compound & symmetry & system & theory & remark & average electron effective mass [m0] & experiment \\
\hline
ordered In$_{1.5}$Al$_{0.5}$O$_{3}$ & No. 146 & - & mBJ & - & 0.30 & - \\
CdZnSc4O8 & F-43m & +1.5% shear strain between [110] and [001] & DFT (PBEsol) & - & 0.38 & - \\
Y3In2Al2GaN8 & Cm & +2.4% uniaxial strain along [100], other dimensions held & DFT (LDA) & - & 0.53 & - \\
Pb$_{6}$MgSe$_{7}$ & No. 166 & - & BLYP & - & 0.22 & - \\
cubic perovskite PbSnO$_{3}$ & - & uniaxially strained by +2% along [001] & DFT (PBE) & - & 0.24 & - \\
MgCdZn$_{2}$S$_{4}$ & No. 156 & uniaxially strained by -2% along [0001] & GLLB-SC & - & 0.21 & - \\
SnGeSb$_{4}$S$_{8}$ & No. 8 & lattice fixed to that of SnGeSb$_{4}$Se$_{8}$ & DFT (PBEsol) & - & 0.30 & - \\
ZrSi$_{2}$O$_{6}$ & No. 21 & at p = 6 GPa & DFT (r2SCAN) & - & 0.60 & - \\
ordered Ga$_{0.5}$Al$_{0.5}$N & No. 156 & - & DFT (PBE) & - & 0.25 & - \\
In4AlP5 & R3m & - & r2SCAN+rVV10 & - & 0.11 & - \\
ordered In$_{0.5}$Ga$_{0.5}$AlO$_3$ & Cm & +1% [100] uniaxial strain & RPBE & - & 0.30 & - \\
ScInGa$_{2}$O$_{6}$ & No. 146 & - & DFT (PBEsol) & - & 0.29 & - \\
AlBN$_{2}$ & No. 160 & uniaxially strained by +1% along [0001] & DFT (LDA) & - & 0.42 & - \\
ordered Mg$_{0.5}$Zn$_{0.5}$Se & No. 31 & - & DFT (r2SCAN) & - & 0.18 & - \\
TlPbI$_{3}$ & No. 221 & at p = 6 GPa & DFT (PBEsol) & - & 0.07 & - \\
CsLiTeO$_{4}$ & No. 82 & - & DFT (LDA) & - & 0.65 & - \\
Ga5AlP6 & Cm & -3% uniaxial strain along [010], other dimensions held & DFT (PBE) & doubtful & 0.35 & - \\
zinc blende GaP & - & (110) in-plane biaxial strain of +2%, no out-of-plane cell relaxation & DFT (PBEsol) & - & 0.19 & unstrained GaP (F-43m): electron mass 0.34 m_e (300 K, optical) \\
Ga$_{2}$AlNP$_{2}$ & No. 44 & - & PW91 & - & 0.11 & - \\
NaBiSn$_{2}$O$_{6}$ & No. 99 & - & GLLB-SC & - & 0.33 & - \\
4H-SiC & - & - & DFT (r2SCAN) & - & 0.35 & electron mass 0.4 m_e (4H, per valley with 3 valleys, used for Richardson constant on (0001)) \\
HfZrTi$_{2}$O$_{8}$ & No. 3 & - & DFT (LDA) & - & 0.72 & - \\
Cd$_{3}$STe$_{2}$ & No. 8 & (001) in-plane biaxial strain of -2.4% & DFT (PBE) & doubtful: the gap is so narrow that the bands may be inverted & 0.06 & - \\
ordered GeS$_{0.5}$Se$_{0.5}$ & No. 14 & - & GLLB-SC & - & 0.30 & - \\
BaZrO3 & I4/mcm & - & DFT (PBEsol) & - & 0.48 & - \\
InBN$_{2}$ & No. 59 & - & optB88-vdW & - & 0.24 & - \\
Pb$_{2}$ZrTiO$_{6}$ & No. 38 & - & DFT (PBE) & doubtful & 0.48 & - \\
HfZr2O6 & C2 & - & DFT (PBE) & - & 0.64 & - \\
ordered Sn$_{0.2}$Si$_{0.8}$C & No. 119 & (100) in-plane biaxial strain of +1.5% & GFN1-xTB (tight binding) & - & 0.45 & - \\
Na$_{3}$WN$_{3}$ & No. 9 & - & DFT (r2SCAN) & - & 0.79 & - \\
Al2NP & P-6m2 & - & r2SCAN+rVV10 & - & 0.18 & - \\
TlGaTeSe & No. 40 & - & DFT (PBEsol) & doubtful: the gap is so narrow that the bands may be inverted & 0.40 & - \\